First-principles data

crystal; space group; case; functional; result
rhombohedral YHfN₂; R3̄m, rhombohedral; -; G0W0@r²SCAN; "G0W0 quasiparticle lifetime of electrons 2 eV above the Fermi level 7.2 fs; G0W0 electron inelastic scattering length at 2 eV 6.2 nm; G0W0 electron inelastic scattering length at 5 eV 1.4 nm; G0W0 hole lifetime at 2 eV 5.5 fs; hole λ_inel (2 eV, G₀W₀) 4.1 nm"
hexagonal SrIn₂As₂; P6₃/mmc, hexagonal; temperature: 300; HSE06 hybrid DFT; "HSE06-BTE ratio of four-phonon to total scattering for heat-conducting modes at T = 300 K 7.3 %; Λ at κ_cum/κ_L = 0.5 (HSE06 phonon BTE, 300 K) 30.0 nm"
triclinic Cu₂Mg(PO₄)₂; P1̄, triclinic; temperature: 300; HSE06 hybrid DFT; "HSE06-BTE ratio of four-phonon to total scattering for heat-conducting modes at T = 300 K 16.0 %; Λ at κ_cum/κ_L = 0.5 (HSE06 phonon BTE, 300 K) 31.8 nm"
hexagonal ScMn₆Sn₄Ge₂; P6/mmm, hexagonal; -; r2SCAN meta-GGA; bulk modulus B 72 GPa
hexagonal Ti₄GaC₂; P6₃/mmc, hexagonal; (101̄0) face; r²SCAN+rVV10; work function Φ 3.67 eV
tetragonal Al₂GeSe; I4̄2d, tetragonal; -; Boltzmann equation in r²SCAN; "relative coherence contribution to the lattice thermal conductivity at 300 K (BTE, r2SCAN) 1.10 %; anisotropy factor κ_lat(max)/κ_lat(min) at T = 300 K from the BTE with the r2SCAN meta-GGA 1.06; κ_lat along the lowest-conductivity axis (T = 300 K, BTE, r²SCAN) 21.74 W m⁻¹ K⁻¹; mean ratio of phonon line width to phonon frequency at 300 K (DFT-BTE, r2SCAN) 0.75 %; average κ_L (r2SCAN, 300 K) 22.6 W m⁻¹ K⁻¹"
orthorhombic Sr₂La₂O₅; Cmcm, orthorhombic; -; HSE06 hybrid DFT; calculated bandgap 4.48 eV
tetragonal Be₂SnGeSb₄; I4̄, tetragonal; -; Boltzmann equation in r²SCAN; "relative coherence contribution to the lattice thermal conductivity at 300 K (BTE, r2SCAN) 0.22 %; anisotropy factor κ_lat(max)/κ_lat(min) at T = 300 K from the BTE with the r2SCAN meta-GGA 1.09; κ_lat along the lowest-conductivity axis (T = 300 K, BTE, r²SCAN) 21.34 W m⁻¹ K⁻¹; mean ratio of phonon line width to phonon frequency at 300 K (DFT-BTE, r2SCAN) 0.45 %; average lattice thermal conductivity at 300 K from the Boltzmann transport equation with r2SCAN 22.63 W m⁻¹ K⁻¹"
tetragonal Al₂MoO₆; P4₂/mnm, tetragonal; -; r²SCAN+U; four-phonon contribution to the total scattering rate of heat-carrying phonons at 300 K (BTE, r2SCAN+U) 4.0 %
Ti4ZnIn3; P4/mmm; -; r2SCAN meta-GGA; "largest atomic magnetic moment 1.03 μ_B; μ_0M_s 0.00 T; magnitude of the spin polarization at the Fermi level 0.00 %; energy change from FM to the most stable non-FM ordering -29 meV per magnetic atom"
Cu3Au-type VPt₃; -; -; G0W0@PBEsol; "electron lifetime at 2 eV (G0W0 on PBEsol) 1.5 fs; electron inelastic mean free path at 2 eV (G0W0 on top of PBEsol) 0.8 nm; electron inelastic mean free path at 5 eV (G0W0 on top of PBEsol) 1.3 nm; G0W0/PBEsol hot-hole lifetime at 2 eV 5.2 fs; hole IMFP at 2 eV from PBEsol-based G0W0 2.1 nm; majority/minority spin ratio of the hot-electron mean free path at 2 eV from one-shot GW on top of PBEsol 4.4"
orthorhombic Sr₂Ti₃O₈; Cmmm, orthorhombic; -; r²SCANh; net magnetic moment μ 0.00 μB/atom